First-principles data

With r2SCAN, we obtain for monoclinic Hg2SnTe2Se2 [P2] (at 6 GPa) a lowest optical-branch frequency at the BZ center (negative for an imaginary mode) of 19.83 cm^-1.
With PBEsol, we obtain for rhombohedral zinc hafnium oxide ZnHfO3 [R3c] (+0.75% uniaxial strain along [1-100]) a cell volume per atom of 11.5 Å³ per atom.